MN15 run on SrAs2Se3S (P1, triclinic), P1 ordering, 41% unlike pairs (remark: doubtful: it includes the strain energy of another functional's geometry) finished: energy relative to the P1 order with 54% unlike pairs = 10.40 meV/atom